MgHg4Se2Te3 (space group I-4m2) by DFT-PBEsol → E_form -0.34 eV/atom